## HfPd6Au5 [Cmmm]
r2SCAN results
states at Fermi level with spin-orbit coupling: 0.33 per eV per atom

## OsCuPbO5 [C2/c, #15]
r2SCAN+U results
states at Fermi level with spin-orbit coupling: 0.10 per eV per atom

## Pd8PtAl2 [C2/m]
r2SCAN results
states at Fermi level with spin-orbit coupling: 0.57 per eV per atom

## Pt9Ho2Ge3 [C2/c, #15]
r2SCAN results
states at Fermi level with spin-orbit coupling: 0.34 per eV per atom